Simulation summary

tantalum niobium iron boride (TaNb2Fe5B2) (space group P4/mbm) by r2SCAN meta-GGA → distance between the nearest iron and boron atoms 2.09 Å, distance between the nearest tantalum and iron atoms 2.53 Å, distance between the nearest niobium and boron atoms 2.54 Å
intermetallic SrPt6Al12 (space group R-3m) by r2SCAN meta-GGA → strontium 4d density of states at the Fermi energy per eV per strontium atom 0.099, platinum 5d density of states at the Fermi energy per eV per platinum atom 0.059, aluminum 3p density of states at the Fermi energy per eV per aluminum atom 0.099
lanthanum copper silicide (LaCu4Si2) (space group Cmmm) by r2SCAN meta-GGA → plasma frequency 5.67 eV, r.m.s. Fermi speed 8.11 ×10⁵ m/s, ρ_0λ product 12.7 ×10⁻¹⁶ Ω m², lowest free-carrier plasma energy 5.25 eV, largest principal plasma frequency 6.24 eV, best-axis ρλ 11.4 ×10⁻¹⁶ Ω m²
palladium gold arsenide (Pd5AuAs) (space group P4/mmm) by r2SCAN meta-GGA → V/N 16 Å³/atom